Crystal  Space group  Case  Method  Remark  Electron effective mass m* [m0]
CCl<sub>2</sub>Lu<sub>2</sub>  P-3m1  on the lattice of Sc2CCl2  LDA  -  0.28
C20H14S2  P21/c  at 3 GPa  rVV10  -  1.32
Li<sub>2</sub>MgPbS<sub>4</sub>  I-4  -  r²SCAN  doubtful  0.50
Al<sub>4</sub>O<sub>8</sub>Si  C2/m  -3.6% biaxial strain in the (001) plane  r²SCAN  -  0.43